First-principles data

the gas-phase dissociation GeCl3(dmp) → GeCl2(dmp) + Cl, dmp: 3-dimethylaminopropyl | PBE0-D3(BJ)//ωB97X-D3(BJ) (remark: not checked against measurements) | bond strength (BDE, 0 K): 3.68 eV
the gas-phase dissociation LiH → Li + H | ωB97M-V//ωB97X-D3(BJ) (remark: not checked against measurements) | bond strength (BDE, 0 K): 2.50 eV
gas-phase dissociation Se(OEt) → Se + OEt | B2GP-PLYP-D3(BJ)//ωB97X-D3(BJ) (remark: not checked against measurements; a structure keeps a stray imaginary mode) | bond strength (BDE, 0 K): 2.38 eV
the gas-phase dissociation SnH3(SiMe3) → SnH2(SiMe3) + H | B2GP-PLYP-D3(BJ)//ωB97X-D3(BJ) (remark: not checked against measurements) | bond strength (BDE, 0 K): 3.03 eV
gas-phase dissociation EtPO3H2 → CH3CHP(O)(OH)2 + H, parent molecule: ethylphosphonic acid | r²SCAN-D4//ωB97X-D3(BJ) (remark: not checked against measurements) | bond strength (BDE, 0 K): 3.97 eV
vapor-phase elimination of atomic Cl from MoCl(OH) to give Mo(OH) | r²SCAN-D4//ωB97X-D3(BJ) (remark: not checked against measurements) | bond strength (BDE, 0 K): 4.23 eV
the gas-phase dissociation ZrF4(OH2) → ZrF4 + H2O | r²SCAN-D4//ωB97X-D3(BJ) (remark: not checked against measurements) | bond strength (BDE, 0 K): 0.69 eV
gas-phase GeCl(NH2)3 fragmentation yielding GeCl(NH2)2 and NH2 | B2GP-PLYP-D3(BJ)//ωB97X-D3(BJ) (remark: not checked against measurements) | bond strength (BDE, 0 K): 3.69 eV
vapor-phase elimination of atomic H from AsH2(SiH3) to give AsH(SiH3) | ωB97M-V//ωB97X-D3(BJ) (remark: not checked against measurements) | bond strength (BDE, 0 K): 3.08 eV
gas-phase dissociation RuCpEt(CO) → RuCp(CO) + C2H5 | B2GP-PLYP-D3(BJ)//ωB97X-D3(BJ) (remark: not checked against measurements) | bond strength (BDE, 0 K): 3.19 eV
the gas-phase dissociation CBrI2 → CBrI + I | CCSD(T)//ωB97X-D3(BJ) (remark: not checked against measurements) | bond strength (BDE, 0 K): 1.74 eV
the gas-phase dissociation Al(iPr)Cl → Al(iPr) + Cl | CCSD(T)//ωB97X-D3(BJ) (remark: not checked against measurements) | bond strength (BDE, 0 K): 3.62 eV